Simulation summary

## gas-phase reaction Al(CH3CH(CH3)O)(CH3)2 + cyclo[OSiH2OSiH2OSiH2OSiH2] → Al(OSiH2OSiH2OSiH2OSiH2OCH(CH3)2)(CH3)2, second reactant: a molecular model of a siloxane ring of four Si; surface modeled: silica
transition-state theory with Eckart tunneling on PBE0-D3(BJ)//ωB97X-D3(BJ) results
remark: not checked against measurements; overstated, as the saddle lies below the reactants
log₁₀ of the second-order rate constant (cm³ molecule⁻¹ s⁻¹) in the infinite-pressure limit at 100 °C: -9.6
log₁₀ of the second-order rate constant (cm³ molecule⁻¹ s⁻¹) in the infinite-pressure limit at 200 °C: -9.6
log₁₀ of the second-order rate constant (cm³ molecule⁻¹ s⁻¹) in the infinite-pressure limit at 300 °C: -10.1
log₁₀ of the second-order rate constant (cm³ molecule⁻¹ s⁻¹) in the infinite-pressure limit at 400 °C: -11.0

## H-covered Ge(001)-2×1, with its top layer of Si, reaction H* + H* → H2(g) (recombinative desorption) with one atom from each of two neighbouring top atoms that aren't dimerised (SiH-H and SiH-H), lateral cell area of 2.56 nm²
transition-state theory on HSE06-D3(BJ)//r2SCAN+rVV10 results
remark: r2SCAN+rVV10 missed its lab check on barriers; a lower path may exist
log10 of the rate constant in s⁻¹ at 300 °C: -7.8
log10 of the rate constant in s⁻¹ at 400 °C: -4.3
log10 of the rate constant in s⁻¹ at 500 °C: -1.7

## an isolated pair of neutral Nb and Au atoms, lowest electronic state found, spin-unrestricted
scalar-relativistic r2SCAN results
net number of unpaired electrons at 0.8 Å: 4
net number of unpaired electrons at 0.9 Å: 4
net number of unpaired electrons at 1 Å: 4
net number of unpaired electrons at 1.1 Å: 4
net number of unpaired electrons at 1.2 Å: 4
net number of unpaired electrons at 1.3 Å: 4

## LuCu4Al8 [I4/mmm], r²SCAN geometry
r2SCAN+SOC results
ballistic conductance per unit area across the (001) plane: 0.473 ×10¹⁵ S/m²
ballistic conductance per unit area across the (100) plane: 0.415 ×10¹⁵ S/m²
ballistic conductance per unit area across the (110) plane: 0.439 ×10¹⁵ S/m²
ballistic conductance per unit area across the (101) plane: 0.453 ×10¹⁵ S/m²
ballistic conductance per unit area across the (111) plane: 0.445 ×10¹⁵ S/m²

## monoclinic HfO2 [P2_1/c], C-on-O substitution (C_O), at the O site with 3 Hf neighbors (average distance 2.08 Å), spin moment 1 μB in the +1 charge state and 0 μB in the 0 charge state, with the 0 charge state in a metastable structure
HSE results
remark: it has rearranged away from the named sites; one charge is never the lowest (negative U); such values missed their lab check
luminescence band width at 0 K for capture of an electron by the defect with charge +1: 0.42 eV

## (100)-oriented Si substrate (2×1, every dimer atom bonded to one H) relative to an amorphous SiO2 substrate (4.1 OH/nm²), initial uptake of PCl3 with no inhibitor, precursor supplied at 10 Pa
transition-state theory on rev-vdW-DF2//r2SCAN+rVV10 (no better than guessing on published processes) results
remark: this method missed its lab check on sticking probabilities; first steps on ideal surfaces, not a film's selectivity; one patch of a glass that a learned potential made; the limits are for a further step that takes 1 s or no time; the slab has a lower form; this approach missed its lab check on selectivity
lower limit of log₁₀[r_uptake(H-terminated Si)/r_uptake(SiO2)] at 400 °C: -3.7
lower limit of log₁₀[r_uptake(H-terminated Si)/r_uptake(SiO2)] at 500 °C: -3.4
lower limit of log₁₀[r_uptake(H-terminated Si)/r_uptake(SiO2)] at 600 °C: -4.1
upper limit of the log10 uptake rate ratio, H-terminated Si vs. SiO2, at 400 °C: 0.0
upper limit of the log10 uptake rate ratio, H-terminated Si vs. SiO2, at 500 °C: 0.0
upper limit of the log10 uptake rate ratio, H-terminated Si vs. SiO2, at 600 °C: 0.1

## an interstitial O2 molecule in amorphous In-Ga-Zn oxide (In:Ga:Zn = 2:3:1), at a site beside a void where it rests at charge 0 as a triplet O2 molecule, with O bonded to no metal, and O bonded to no metal
HSE06 (relaxed in HSE06) results
remark: a learned potential made the glass; not checked against measurements, and a related check on crystals missed; one site in one model
effective electron correlation energy (U): -0.87 eV

## aqueous reaction Si(OH)3-N(SiH3)2 + H2F3⁻ (Si–N scission, SiN_x cluster model), 3 extra explicit H2O, [etchant] = 1 M, associative pathway
ωB97M-V/C-PCM//B3LYP-D4 results
remark: this method missed its lab check
free energy of the pre-reaction complex with respect to the isolated reactants at 25 °C: 11.9 kJ mol⁻¹
Gibbs energy of activation Δ‡G for TS1 measured from the isolated reactants (formation of the Si-F bond, 25 °C): 48.3 kJ mol⁻¹
ΔG of the first intermediate (adduct) vs. separated reactants at 25 °C: 45.2 kJ mol⁻¹
G_rel of the 2nd TS (H transfer, 25 °C, reference: reactants at infinite separation): 62.0 kJ mol⁻¹
ΔG(separated reactants → adduct Int2) at 25 °C: 16.3 kJ mol⁻¹
ΔG(TS3, Si–N cleavage) vs. separated reactants at 25 °C: 19.8 kJ mol⁻¹